DFT results

Compound, Space group, System, Theory, Density of states within about 0.4 eV of the Fermi level [states/eV per atom]
ZrTi2PdSi4, Pm, -, LDA, 0.515
Sr3PtSn3, P-1, "Ca_Sr (15-fold site), substitution level 1/12", rev-vdW-DF2, 0.431